When an As atom (bonded to 3 H, and to Ga of the surface) of intact adsorbed AsH3 on clean In0.5Ga0.5As(110) slab (surface concentration Γ = 0.69 nm⁻²) is calculated with r2SCAN on r2SCAN+rVV10 geometries (remark: the alloy is an ordered stand-in), the As Bader charge (ground state) is 0.69 e, the final-state partial charge on As from Bader analysis, including the charge of the core hole is 0.45 e and the Bader electrons gained by the adsorbate upon core-hole creation (overestimates the charge transfer) is 0.38.